Calculated properties

Formula & Symmetry & Functional & Result \\
\hline
tetragonal AcAg2Ge2 & I4/mmm, tetragonal & r2SCAN & resistivity times mean free path along worst axis 21.9 ×10⁻¹⁶ Ω m² \\
tetragonal BaAuGa2Ge & I-4m2, tetragonal & r2SCAN & resistivity times mean free path along worst axis 38.3 ×10⁻¹⁶ Ω m² \\
rhombohedral Li2PdPtH6 & R-3, rhombohedral & r2SCAN & resistivity times mean free path along worst axis 16.5 ×10⁻¹⁶ Ω m² \\
monoclinic Sc8PdZn2 & C2/m, monoclinic & r2SCAN & resistivity times mean free path along worst axis 33.7 ×10⁻¹⁶ Ω m²; spin polarisation of current -4 % \\
orthorhombic CaAu5Al2 & Immm, orthorhombic & r2SCAN & resistivity times mean free path along worst axis 16.2 ×10⁻¹⁶ Ω m² \\
tetragonal TiAu2 & I4/mmm, tetragonal & r2SCAN & resistivity times mean free path along worst axis 94.5 ×10⁻¹⁶ Ω m² \\
rhombohedral Sc8As4PS3 & R-3m, rhombohedral & r2SCAN & resistivity times mean free path along worst axis 17.5 ×10⁻¹⁶ Ω m² \\
rhombohedral BiIn4SnS8 & R3m, rhombohedral & r2SCAN+rVV10 & resistivity times mean free path along worst axis 77.0 ×10⁻¹⁶ Ω m² \\
TaNbZn & Cmmm & r2SCAN & resistivity times mean free path along worst axis 16.2 ×10⁻¹⁶ Ω m² \\
Sc3Ag2Ga3 & Cmcm & r2SCAN & resistivity times mean free path along worst axis 21.0 ×10⁻¹⁶ Ω m² \\
LaAg4 & I4/mmm & r2SCAN & resistivity times mean free path along worst axis 18.8 ×10⁻¹⁶ Ω m² \\
hexagonal YPd2Zn3 & P6/mmm, hexagonal & r2SCAN & resistivity times mean free path along worst axis 11.4 ×10⁻¹⁶ Ω m² \\
orthorhombic MnRuAs2 & Pmn2_1, orthorhombic & r2SCAN & resistivity times mean free path along worst axis 36.4 ×10⁻¹⁶ Ω m²; spin polarisation of current 53 % \\
orthorhombic Ce3PuO7 & Cmcm, orthorhombic & r2SCAN+U & resistivity times mean free path along worst axis 260 ×10⁻¹⁶ Ω m²; spin polarisation of current 100 % \\
monoclinic Ca2Au2In3Ga & Cm, monoclinic & r2SCAN & resistivity times mean free path along worst axis 29.6 ×10⁻¹⁶ Ω m² \\
trigonal Ba3InTe2O9 & P-3m1, trigonal & r2SCAN & resistivity times mean free path along worst axis 41.8 ×10⁻¹⁶ Ω m² \\
orthorhombic SrIrIn2Ga2 & Pmma, orthorhombic & r2SCAN & resistivity times mean free path along worst axis 46.1 ×10⁻¹⁶ Ω m² \\
orthorhombic V2WRh5 & Pbam, orthorhombic & r2SCAN & resistivity times mean free path along worst axis 15.7 ×10⁻¹⁶ Ω m² \\
tetragonal Sr4BiAs2 & I-42d, tetragonal & r2SCAN+rVV10 & resistivity times mean free path along worst axis 40.2 ×10⁻¹⁶ Ω m² \\
tetragonal CaIr2GeSi & I4mm, tetragonal & r2SCAN & resistivity times mean free path along worst axis 21.3 ×10⁻¹⁶ Ω m² \\
tetragonal Ca2Ag3ZnAl4 & P-4m2, tetragonal & r2SCAN & resistivity times mean free path along worst axis 14.1 ×10⁻¹⁶ Ω m² \\
tetragonal VRh2Zn & P4/mmm, tetragonal & r2SCAN & resistivity times mean free path along worst axis 14.8 ×10⁻¹⁶ Ω m²; spin polarisation of current 68 % \\
monoclinic RhPtZn & Pm, monoclinic & r2SCAN & resistivity times mean free path along worst axis 12.9 ×10⁻¹⁶ Ω m² \\
tetragonal BaSc2As2 & I4/mmm, tetragonal & r2SCAN+rVV10 & resistivity times mean free path along worst axis 220 ×10⁻¹⁶ Ω m² \\